Calculated properties

formula  symmetry  system  functional  remark  result
Zr2TiPd3GeSi2  Imm2  -  GGA-PBEsol  -  formation energy -0.77 eV/atom
LaTiPO  P4/nmm  Se substituting for P, 1 in 8  HSEsol  -  density of states within about 0.4 eV of the Fermi level 0.298 states/eV per atom
Mg2RuH6  Fm-3m  (111) surface, 15.2 Å film  HSE12  doubtful: it includes the strain energy of another functional's geometry  surface energy 0.50 J/m2
Hf3 S8 Te2 Zr2  P-3m1, no. 164  point defect P_S (site 1 of 4), site fraction 1/32  rVV10  -  substitution energy 1.80 eV
H4 La2 Po1  R-3m, no. 166  neutral point defect Cu_i, pure-element reservoirs, 49-atom supercell  DFT-LDA  doubtful: it includes the strain energy of another functional's geometry  formation energy 1.26 eV
Ga  Cmcm  -  LDA+SOC  -  density of states within about 0.2 eV of the Fermi level 0.354 states/eV per atom; mean Fermi velocity 13.46 10⁵ m/s
Au2 Ca2 Zn1  P4/mbm, no. 127  (1 0 0) facet, 7.3 Å thin film  PBEsol+D3  -  calculated band gap 0.00 eV
Hf1 Si2 Ti2  P4/mbm, no. 127  (1 0 0) facet, 6.9 Å thin film  r2SCAN+SOC  -  density of states within about 0.2 eV of the Fermi level 1.049 states/eV per atom
Nb2Mo3Se10  Cm  sheet, 2 layers  r²SCAN  -  work function 5.47 eV
Ca1 Cu1 Ge2 Si1 Sr1  Fmmm, no. 69  point defect Na_Ca, site fraction 1/4  GGA-PBEsol  -  density of states within about 0.4 eV of the Fermi level 0.279 states/eV per atom
matlockite-type BaFI  P4/nmm, no. 129  -  HSE06@PBE  -  calculated widest gap near the Fermi level 4.993 eV; calculated gap between filled and empty levels 4.993 eV
Al1 As2 In2 Sb1  Cm, no. 8  (0 1 0) facet, 10.8 Å thin film  TASK  -  ionization potential 5.07 eV
Mn1 Pd8 V2  -  (100)-oriented film, around 13 Å in thickness, indices relative to the ordered structure's axes  r²SCAN  doubtful  work function 4.08 eV
Ga8P3As5  R3m  neutral As vacancy (site 3 of 5), 48-atom cell, from the pure elements  GGA-PBEsol  -  formation energy 3.09 eV
Ba1 Ca1 O6 Ti2  P4mm, no. 99  -  GGA-PBEsol  doubtful  hole mass (harmonic mean over directions) 1.415 m_e
Fe2 Ge2 Yb1  I4/mmm, no. 139  point defect Zn_Ge, site fraction 1/10  r²SCAN  -  lattice constant a 3.877 Å; lattice constant c 11.02 Å; mean distance from the doped site to its 5 nearest neighbours 2.463 Å; change in volume per atom -0.189 %
Na2 Pd1 S2  Cmc21, no. 36  -  HSE  -  lattice constant a 3.543 Å; lattice constant b 10.38 Å; lattice constant c 10.93 Å
Cu2 Ga2 Se3 Te1  C2, no. 5  point defect In_Ga, site fraction 1/8  HLE16  -  calculated widest gap near the Fermi level 1.029 eV; calculated gap between filled and empty levels 1.029 eV
Br1 Cs1  -  (10-10)-oriented film, thickness ≈ 13 Å, Tl substituted for the outermost Cs  GW (G0W0@r2SCAN)  -  calculated band gap 6.13 eV
Mo1 Rh2  Pnma, no. 62  (0 0 1) facet, 16.4 Å thin film  GGA-PBEsol  -  surface energy 3.21 J/m2
Cd1 F6 Ni1  R-3, no. 148  neutral point defect Ni_i, cell size N_atoms = 32  r²SCAN  -  largest shift of a host atom 0.486 Å
Al5 Ga1 Ti8  Immm, no. 71  -  GGA-PBEsol  -  density of states within about 0.4 eV of the Fermi level 0.660 states/eV per atom; shear modulus (Hill average) 98.79 GPa; Young's modulus (Hill average) 234.2 GPa; highest zone-centre vibration of the computed cell 487.3 cm⁻¹; energy of mixing from Ti4Al3 and Ti4Ga3 in the P6/mmm structure -4.802 meV/atom; Poisson's ratio (Hill average) 0.185
Hf4 S10 Ti1  P-3m1, no. 164  -  HSE06+D3(BJ)  -  calculated widest gap near the Fermi level 1.248 eV; calculated gap between filled and empty levels 1.248 eV
Cd3 Mg1 S3 Se1  Cm, no. 8  (0 1 0) facet, 4.1 Å thin film  r2SCAN+rVV10  doubtful: it includes the strain energy of another functional's geometry  surface energy 0.50 J/m2
Fe11Ni2Co2Pt  Pmmm  far pair  PET-OMat-S (machine-learned potential)  -  interaction energy of the pair (negative for attraction) 0.021 eV
Au1 Pt2 Sr6  P-31m, no. 162  (11-20) facet, 14.8 Å thin film  PET-OMat-S (machine-learned potential)  -  surface energy 0.46 J/m2
In1 Se3 Y4  I4/mmm, no. 139  (1 0 0) facet, 14.5 Å thin film  r²SCAN  -  density of states within about 0.2 eV of the Fermi level 0.291 states/eV per atom
Mo3 Se8 Ti1  P-6m2, no. 187  -  DFT-LDA  -  density of states within about 0.4 eV of the Fermi level 0.187 states/eV per atom
Ag5 Al4 Co6 Rh1  Fmm2, no. 42  -  PBEsol+DMFT  -  largest lasting moment of a d shell in the paramagnet 1.370 μB; largest instantaneous moment of a d shell 1.760 μB; mass enhancement of the quasiparticles 3.477
Cu1 Ga1 Mn1 Se3  P1, no. 1  -  N12  -  magnetic moment 0.83 μB/atom
C3 N1 Ti2 V2  R-3m, no. 166  neutral point defect N_i, cell size N_atoms = 32  r²SCAN  -  largest shift of a host atom 0.270 Å
O1 Zn1  F-43m, no. 216  point defect As_O, site fraction 1/16  HSE  -  calculated gap between filled and empty levels 0.000 eV; net spin moment of the cell 1 μB; largest spin moment on one atom 0.297 μB